chalcopyrite-type CuN2P, vanadium dopant on a copper site, on 1 of 8 sublattice sites | optPBE-vdW | net spin magnetisation per cell: 3.998 Bohr magnetons | largest atomic spin magnetic moment: 2.773 Bohr magnetons
KLaSiSe4 (P21), Bi substituting for Si, 1 in 4 | DFT-r2SCAN | net spin magnetisation per cell: 1 Bohr magnetons | largest atomic spin magnetic moment: 0.249 Bohr magnetons
Cu2S4SiZn (Pmn2_1), iodine dopant on a sulfur site (site 2 of 3), on 1 of 16 sublattice sites | DFT-PBEsol | net spin magnetisation per cell: 0.926 Bohr magnetons | largest atomic spin magnetic moment: 0.196 Bohr magnetons
Ag2FeSiS4 (Pc), In substituting for Si, 1 in 4 | DFT-r2SCAN | net spin magnetisation per cell: 17 Bohr magnetons | largest atomic spin magnetic moment: 3.474 Bohr magnetons